Computed values

A Tc substitutional (TcSi) in diamond cubic silicon (charge 0, spin 1/2, about D2d symmetry, nucleus: Tc with 4 Si at 2.37 Å, part of the defect and with the most spin) was studied in PBEsol on HSE06 geometries (remark: not checked against measurements; another electronic state than HSE06's; not a gapped ground state in this method), where its quadrupole coupling eQVzz/h of ⁹⁹Tc equals -0.41 MHz.